Simulation summary

Compound & Symmetry & Case & Functional & Remark & Result \\
\hline
FrRbK2BrCl3 & Pm & - & PET-MAD-S 1.6 (machine-learned potential) & - & formation energy -2.16 eV per atom \\
CsYbS2 & R-3m & (11-20) surface, 7.9 Å film & PBEsol & 4f levels left out & calculated smallest direct gap 2.392 eV \\
Au3InSbBi & P21/m & (010) surface, 4.1 Å film & HSE06 & - & density of states within about 0.2 eV of the Fermi level 0.284 states/eV per atom \\
W2MoReS8 & Imm2 & - & LDA & - & density of states within about 0.4 eV of the Fermi level 0.251 states/eV per atom \\